- HCO/Co(0001) adsorption system: rev-vdW-DF2 shortest interfacial C–Co bond, adsorbate C to surface Co 1.86 Å, shortest interfacial O–Co bond, adsorbate O to surface Co 2.01 Å, carbon–hydrogen bond length in the adsorbate 1.11 Å, carbon–oxygen bond length in the adsorbate 1.32 Å
- Al/Co-terminated CoAl(110) with adsorbed cyclo-CCCHCHCH: rev-vdW-DF2 shortest interfacial C–Co bond, adsorbate C to surface Co 1.95 Å, shortest interfacial C–Al bond, adsorbate C to surface Al 2.15 Å, max. C-C bond length (adsorbate) 1.53 Å, carbon–hydrogen bond length in the adsorbate 1.09 Å